First-principles data

r²SCAN gives Cs3Ag3F13 [P1] an energy of formation of -1.82 eV/atom.
r²SCAN+rVV10 predicts that Cl4Cu2OTc [P4/m, no. 83] has an energy of formation of -0.82 eV/atom.
r²SCAN gives BaLa2CoS5 [I4/mcm] an energy of formation of -2.08 eV/atom.
r²SCAN predicts that O5Pr2S2Ti2 [I4/mmm, no. 139] has an energy of formation of -3.16 eV/atom.